Hf7O13(CO3) (P21) | r²SCAN | mean surface energy of the equilibrium morphology 0.70 J/m² | percentage of total facet area from the dominant form in the equilibrium morphology 63 % | particle elongation (Gibbs–Wulff construction) 1.02
tetragonal Ba2Gd2W6Si6C3I (P4/mmm) | r²SCAN | mean surface energy of the equilibrium morphology 0.51 J/m² | percentage of total facet area from the dominant form in the equilibrium morphology 77 % | ECS flatness 6.41 | particle elongation (Gibbs–Wulff construction) 1 | Wulff shape sphericity Ψ 0.55 | formation energy E_f of 5 nm NPs -0.323 eV atom⁻¹
cubic Na3SbTe3 (P2_13) | r2SCAN+rVV10 | mean surface energy of the equilibrium morphology 0.33 J/m² | percentage of total facet area from the dominant form in the equilibrium morphology 45 % | ECS flatness 1 | particle elongation (Gibbs–Wulff construction) 1 | Wulff shape sphericity Ψ 0.95 | formation energy E_f of 5 nm NPs -0.686 eV atom⁻¹
monoclinic K2Ni(CN)4 (P2_1/c) | r²SCAN | mean surface energy of the equilibrium morphology 0.13 J/m² | percentage of total facet area from the dominant form in the equilibrium morphology 63 % | ECS flatness 1.48 | particle elongation (Gibbs–Wulff construction) 1.41 | formation energy E_f of 5 nm NPs -0.173 eV atom⁻¹
hexagonal Hf3CoCu3Si2 (P-62m), face: (0 0 1) | r2SCAN+rVV10 | mean surface energy of the equilibrium morphology 2.29 J/m² | ECS flatness 1 | particle elongation (Gibbs–Wulff construction) 1.08 | Wulff shape sphericity Ψ 0.96 | formation energy E_f of 5 nm NPs -0.211 eV atom⁻¹ | A({0001})/A_total from the Wulff construction 4 %
spinel AlV2O4 (Fd-3m) | r²SCAN | mean surface energy of the equilibrium morphology 1.98 J/m² | ECS flatness 1 | particle elongation (Gibbs–Wulff construction) 1 | Wulff shape sphericity Ψ 0.96 | formation energy E_f of 5 nm NPs -2.675 eV atom⁻¹
monoclinic La5RhTe4 (C2/m) | r2SCAN+rVV10 | mean surface energy of the equilibrium morphology 0.58 J/m² | percentage of total facet area from the dominant form in the equilibrium morphology 61 % | ECS flatness 1.21 | particle elongation (Gibbs–Wulff construction) 1.04 | Wulff shape sphericity Ψ 0.80 | formation energy E_f of 5 nm NPs -1.426 eV atom⁻¹
hexagonal CsSc12As6Te9 (P-62m) | r2SCAN+rVV10 | mean surface energy of the equilibrium morphology 0.40 J/m² | percentage of total facet area from the dominant form in the equilibrium morphology 64 % | ECS flatness 3.23 | particle elongation (Gibbs–Wulff construction) 1 | formation energy E_f of 5 nm NPs -1.362 eV atom⁻¹